Computed values

crystal, space group, system, method, result
K2Zn(NH2)4, P-1, electron carriers, HSE06 with spin–orbit coupling, thermoelectric power at 300 K and a carrier density of 1e+18 cm⁻³ -391 uV/K; thermoelectric power at 300 K and a carrier density of 1e+19 cm⁻³ -201 uV/K; thermoelectric power at 300 K and a carrier density of 1e+20 cm⁻³ -63 uV/K
K2Cu3P4O12F4, P2_1/c, -, r²SCAN, constant-volume specific heat capacity at 298 K 0.658 kJ/(kg K)
Cd2ZnSe3, Imm2, hole carriers, r2SCAN with spin–orbit coupling, peak relaxation-time-normalized power factor at 300 K 6.8 ×10¹⁰ W/(m K² s); peak relaxation-time-normalized power factor at 600 K 26 ×10¹⁰ W/(m K² s); peak relaxation-time-normalized power factor at 900 K 50 ×10¹⁰ W/(m K² s)
body-centered cubic Mg, -, -, r²SCAN, transition temperature Tc calculated with μ* set to 0.10 0.26 K; transition temperature Tc calculated with μ* set to 0.16 0.00 K